DFT results

compound; symmetry; case; method; result
Na3TlI4; Cmmm; -; r2SCAN meta-GGA; "length of lattice vector a 9.439 Å; b 13.28 Å; unit-cell edge length c 4.656 Å"
tetragonal InAgS2; -; substitutional Rh impurity at the Ag site, x_Rh = 12.5%; r2SCAN meta-GGA; "length of lattice vector a 5.885 Å; unit-cell edge length c 11.26 Å; average distance from the impurity site to the 4 nearest atoms 2.395 Å; relative change in volume per atom -0.991 %"
Sb2Se2S; Cm; -; HSE06+D3; "length of lattice vector a 6.863 Å; b 3.962 Å; unit-cell edge length c 9.917 Å; D_calc 5.488 g/cm3; mean nearest-neighbour distance 2.762 Å; average distance d_avg from S to the 3 nearest atoms 2.662 Å"
Hf4S3Se4Te; Pm; -; r²SCAN+D3(BJ); "length of lattice vector a 6.457 Å; b 3.735 Å; unit-cell edge length c 12.43 Å"
Al2Ti5C3; R-3m; substitutional N impurity at the C site (site 2 of 2), x_N = 16.7%; r2SCAN meta-GGA; "length of lattice vector a 3.055 Å; unit-cell edge length c 48.33 Å; average distance from the impurity site to the 6 nearest atoms 2.113 Å; relative change in volume per atom -0.942 %"
VTaNa2Se4; P-6m2; substitutional I impurity at the Se site (3-fold site), substituted fraction x = 1/16; r2SCAN meta-GGA; "length of lattice vector a 3.601 Å; unit-cell edge length c 14.75 Å; average distance from the impurity site to the 3 nearest atoms 2.908 Å; relative change in volume per atom 5.442 %"
CsOsNO3; Pnma; F substituting for O (3-fold site), 1 in 12; r2SCAN meta-GGA; "length of lattice vector a 8.381 Å; b 7.290 Å; unit-cell edge length c 8.111 Å; average distance from the dopant site to its nearest neighbor 1.947 Å; relative change in volume per atom 0.003 %"
Rh10GeAs4; C2/m; -; r2SCAN meta-GGA; "length of lattice vector a 6.969 Å; b 4.022 Å; unit-cell edge length c 16.61 Å"
ScNbRuRh; F-43m; -; r2SCAN meta-GGA; "length of lattice vector a 6.359 Å; D_calc 8.831 g/cm3; mean nearest-neighbour distance 2.753 Å; minimum nearest-neighbour distance 2.753 Å"
TiZrSr2O6; I4/m; -; r2SCAN meta-GGA; "length of lattice vector a 5.651 Å; unit-cell edge length c 8.113 Å"
ZnHg2MgTe4; P3m1; substitutional Au impurity at the Zn site, substituted fraction x = 1/4; r2SCAN meta-GGA; "length of lattice vector a 4.525 Å; unit-cell edge length c 15.02 Å; average distance from the impurity site to the 4 nearest atoms 2.746 Å; relative change in volume per atom -0.062 %"
Al2In3P3As2; Imm2; -; HSE06 hybrid DFT; "length of lattice vector a 4.096 Å; b 4.106 Å; unit-cell edge length c 29.06 Å; D_calc 4.357 g/cm3; mean nearest-neighbour distance 2.490 Å; minimum nearest-neighbour distance 2.407 Å"